Calculated properties

underdense amorphous InGaZnO$_4$ of density 5.24 g/cm³, Ga atom (bonded to 4 O; 3.77 Å from the defect) at interstitial H (charge +1; as a hydroxyl; nearest metals Zn at 2.6 Å, In at 2.6 Å, In at 2.7 Å, Zn at 2.9 Å and Zn at 3.1 Å) by r2SCAN (remark: such values missed their lab check; a learned potential made the glass) => ⁷¹Ga quadrupole coupling C_Q (eQV_zz/h) 22.3 MHz, quadrupole asymmetry parameter η 0.82